Calculated properties

Calculations on Ruddlesden-Popper Eu3Ti2O7 with r2SCAN meta-GGA (remark: the magnetic order is undecided) yield a maximum magnetic moment on an individual atom of 6.72 Bohr magnetons, a magnetization of 1.60 T, an abs((N_↑ − N_↓)/(N_↑ + N_↓)) at E_F of 85 % and a min(E_non-FM) − E_FM of 1 meV per magnetic atom.

With r2SCAN meta-GGA, we obtain for interstitial Br in Zr2GaC in P63/mmc (remark: with one Ga atom pushed out of its site) a change in cell volume induced by one extra bromine atom of 6.1 Å3.